Q: What does r2SCAN+rVV10 give for an inhibitor layer of hexanethiol (bound by HexSH → C6H13S* + ½ H2) on clean (110) surface of molybdenum (0.7 molecules per nm² in a 1.54 nm² surface cell)?
A: The vacuum level relative to the Fermi level, E_vac − E_F is 3.95 eV.

Task: estimate the transition-state theory on optB88-vdW//r2SCAN+rVV10 result for MoCl5 adsorbed on a full inhibitor layer of (dimethylamino)trimethylsilane (bound by SiMe3(NMe2) → SiC5H14N* + ½ H2; 1.9 per nm²) on clean (110) surface of copper (A = 1.08 nm² per cell) (remark: not checked against measurements; the inhibitors move aside, over an unknown barrier; with estimated vibrations).
Answer: Arrhenius desorption activation energy of the intact molecule at 400 °C 2.68 eV, lg(k_des/s⁻¹), molecular desorption, T = 250 °C -7.5, lg(k_des/s⁻¹), molecular desorption, T = 400 °C -1.8 and lg(k_des/s⁻¹), molecular desorption, T = 550 °C 1.9

Task: estimate the optB88-vdW//r2SCAN+rVV10 result for the reaction Co(CO)3(NO) → Co(CO)3* + NO* on clean (100) surface of TiN (A = 1.16 nm² per cell) (remark: r2SCAN+rVV10 missed its lab check on barriers; the saddle may be that of another motion).
Answer: transition-state energy referenced to the reactants at infinite separation -1.07 eV

Q: What does ωB97M-V//r2SCAN+rVV10 give for the reaction C5H7O2* + H2O → Hacac + OH* at a full inhibitor layer of acetylacetone (enol) (bound by Hacac + OH* → C5H7O2* + H2O; 3.3 per nm²) on amorphous HfO2 with 6.7 OH per nm² (1.19 nm² cell) (remark: r2SCAN+rVV10 missed its lab check on layers' densities and losses; one patch of a glass that a learned potential made)?
A: The overall reaction energy, separated reactants to separated products is 0.79 eV.

Task: estimate the rev-vdW-DF2//r2SCAN+rVV10 result for the reaction O-[C3H9Si]* + Cu(hfac)2 → O-Cu(hfac)* + [C3H9Si]hfac (Cu(hfac)2 = bis(hexafluoroacetylacetonato)copper) at a full inhibitor layer of (dimethylamino)trimethylsilane (bound by SiMe3(NMe2) + H* → SiC3H9* + C2H7N; 2.8 per nm²), less one molecule per cell, on a-SiO2 with an OH site density of 4.1 sites/nm² (A = 1.45 nm² per cell) (remark: not checked against measurements; one patch of a glass that a learned potential made; the slab has a lower form).
Answer: energy change of reaction from isolated reactants to adsorbed products 1.13 eV and overall reaction energy, separated reactants to separated products 1.31 eV

Q: What does optB88-vdW//r2SCAN+rVV10 give for the reaction CoCp2 → C10H9Co* + H* (by C-H scission; CoCp2 = bis(cyclopentadienyl)cobalt) at a full inhibitor layer of (dimethylamino)trimethylsilane (bound by SiMe3(NMe2) → SiC5H14N* + ½ H2; 1.9 per nm²) on clean (0001) surface of ruthenium (A = 1.57 nm² per cell) (remark: not checked against measurements; the inhibitors move aside, over an unknown barrier)?
A: The energy change of reaction from isolated reactants to adsorbed products is -0.98 eV.

Q: What does r2SCAN+rVV10 give for the reaction O-H* + Ru(EtCp)2 → O-Ru(EtCp)* + EtCpH (Ru(EtCp)2 = bis(ethylcyclopentadienyl)ruthenium) at a full inhibitor layer of ethanol (bound by EtOH + OH* → C2H5O* + H2O; 3.4 per nm²), less one molecule per cell, on amorphous MoO3 with 4.1 × 10¹⁴ OH/cm² (model of Mo native oxide) (A = 1.46 nm² per cell) (remark: not checked against measurements; from a constrained structure, not a true saddle; one patch of a glass that a learned potential made; the adsorbed precursor is ionized, so this holds only at about one per cell)?
A: The activation barrier from the adsorbed state is 1.70 eV.

Task: estimate the rev-vdW-DF2//r2SCAN+rVV10 result for the reaction Mo(CO)2(NO)* + H2 → MoH(CO)2(NO)* + H* (with that H on an atom that held the fragment) on β-Si3N4(0001) with 6.0 OH and 6.0 NH per nm², carrying the product of O-H* + Mo(MeCp)(CO)2(NO) → O-Mo(CO)2(NO)* + MeCpH (1.50 nm² cell) (remark: not checked against measurements; the precursor's own reaction is doubtful; the slab has a lower form).
Answer: activation barrier from the adsorbed state 1.15 eV, transition-state energy referenced to the reactants at infinite separation 0.97 eV and energy change of reaction from isolated reactants to adsorbed products 0.68 eV

Task: estimate the transition-state theory on rev-vdW-DF2//r2SCAN+rVV10 result for the reaction Ru(cymene)(chd·H)* + H2 → Ru(chd·H)(H2)* + cymene (with the co-reactant's H-H bond parted) on AlN(0001), with NH2 on three in four of the top Al atoms and NH3 on the rest, carrying the product of N-H* + Ru(cymene)(chd) → N-Ru(cymene)(chd·H)* (lateral cell area 1.00 nm², under 10 Pa of gas) (remark: not checked against measurements; a lower path may exist; crowded by its periodic images; the ligand could probably leave far faster unaided; the polar slab has an unscreened field; the precursor's own reaction is doubtful; the reference surface relaxed to a lower form).
Answer: log10 of the back-reaction rate constant in s⁻¹ at 250 °C 3.5 and log10 of the reaction probability at 250 °C -1.8

Q: What does transition-state theory on optB88-vdW//r2SCAN+rVV10 give for tris(methylcyclopentadienyl)yttrium adsorbed on a full inhibitor layer of (dimethylamino)trimethylsilane (bound by SiMe3(NMe2) → SiC5H14N* + ½ H2; 2.0 per nm²), less one molecule per cell, on clean (110) surface of tungsten (A = 1.48 nm² per cell) (remark: not checked against measurements; with estimated vibrations)?
A: The Arrhenius desorption activation energy of the intact molecule at 250 °C is 2.47 eV, the lg(k_des/s⁻¹), molecular desorption, T = 150 °C is -9.6, the lg(k_des/s⁻¹), molecular desorption, T = 250 °C is -4.0 and the lg(k_des/s⁻¹), molecular desorption, T = 350 °C is -0.2.

Q: What does ωB97M-V//r2SCAN+rVV10 give for the reaction RuEt(CO)2* + H2 → RuH(CO)2* + C2H6 on amorphous Al2O3 with 7.2 OH per nm², carrying the product of O-H* + RuCpEt(CO)2 → O-RuEt(CO)2* + CpH (A = 1.11 nm² per cell) (remark: not checked against measurements; one patch of a glass that a learned potential made; the precursor's own reaction is doubtful; the slab has a lower form)?
A: The energy change of reaction from isolated reactants to adsorbed products is -0.76 eV, the overall reaction energy, separated reactants to separated products is -0.69 eV and the byproduct desorption energy, E_des is 0.07 eV.

Q: What does r2SCAN+rVV10 give for the reaction O-H* + MoCl5 → O-MoCl4* + HCl at a full inhibitor layer of (dimethylamino)trimethylsilane (bound by SiMe3(NMe2) + H* → SiC3H9* + C2H7N; 3.3 per nm²), less one molecule per cell, on Si0.5Ge0.5(100) carrying OH on the Si and H on the Ge of each dimer, alternately on either side of the row (A = 1.22 nm² per cell) (remark: an electron may have moved between the precursor and the surface; one random arrangement of the alloy)?
A: The reacting H-Cl distance at the transition state is 1.39 Å, the reacting Mo-O distance at the transition state is 2.09 Å, the reacting O-H distance at the transition state is 1.49 Å and the reacting Mo-Cl distance at the transition state is 2.66 Å.